We ran PET-OMAD-S (machine-learned potential) on zinc titanium nitride (ZnTiN2) (P3m1) (remark: without LO-TO splitting) and found that its top zone-centre optical mode is 700 1/cm.
When AuPd2Sn (I-4m2) is calculated with PET-OMat-S (machine-learned potential) (remark: without LO-TO splitting), the top zone-centre optical mode is 152 1/cm.